[TM] Ni6SiSb (P4/mmm, No. 123): density of states within about 0.2 eV of the Fermi level = 0.533 states/eV per atom
[PET-OMAD-S+D3(BJ) (machine-learned potential)] GeH4 (I-43m, No. 217): formation energy = 0.11 eV/atom